Calculated properties

## CuReO4 (space group Cmcm), (001) surface
r2SCAN+U results
surface energy: 0.25 J/m2

## Mn10Ge3Si3 (space group P-62m)
r²SCAN results
largest atomic moment: 3.36 μB
magnetisation: 1.60 T
size of the spin polarisation at Fermi level: 14 %
lead of parallel spins over the best other order: 47 meV per magnetic atom

## AgScTe2 (space group C2/m)
r²SCAN results
lattice thermal conductivity along a at 300 K by the Boltzmann equation in r2SCAN: 1.00 W/(m K)
lattice thermal conductivity along b at 300 K by the Boltzmann equation in r2SCAN: 1.34 W/(m K)
lattice thermal conductivity along c at 300 K by the Boltzmann equation in r2SCAN: 1.10 W/(m K)
free path beyond which half of the heat is carried at 300 K by the Boltzmann equation in r2SCAN: 40.9 nm
mean lattice thermal conductivity with one isotope of each element at 300 K by the Boltzmann equation in r2SCAN: 1.16 W/(m K)
share of the heat-carrying phonons' scattering that is by four-phonon collisions at 300 K by the Boltzmann equation in r2SCAN: 16.9 %

## Gd5Zn2As3O5 (space group P3m1)
LAK results
remark: the magnetic order is undecided
largest atomic moment: 7.02 μB
magnetisation: 0.30 T
lead of parallel spins over the best other order: -4 meV per magnetic atom